formula; system; theory; remark; mean N-Cu ICOHP (added N bonded to 5 Cu, with at least one of those over 0.6 Å above it) [eV]; mean N-Cu bond order ICOBI (added N bonded to 5 Cu, with at least one of those over 0.6 Å above it)
N adsorbed on clean Cu(110), coverage 16.7 nm⁻²; surface unit cell of 0.72 nm²; r2SCAN+rVV10; "a rebuilt layer, which a real surface needn't reach; from a provisional projection; the slab may be too thin"; -3.14; 0.38